Simulation summary

With r²SCAN ΔSCF on r²SCAN+rVV10 geometries, we obtain for a surface Rh atom (bonded to 9 Rh, and to W of the adsorbate; 0.1 Å below the adsorbate-free surface's top heavy atom) beside intact adsorbed WCl5 on clean Rh(111) (coverage 1.01 per nm²) (remark: its lab check passed, but had no case like this; includes a rearrangement of the slab; may be in another magnetic state; at best metastable, as a reacted form is lower) a Rh 3d5/2 core-level binding energy relative to EF (calibrated against one experimental peak) of 306.92 eV, a Rh 3d5/2 CLS relative to the substrate component of -0.30 eV, a ΔBE_initial(Rh 3d5/2) vs. substrate peak of -0.29 eV and a Rh 3d5/2 core-level shift from the substrate line (final-state part only) of -0.01 eV.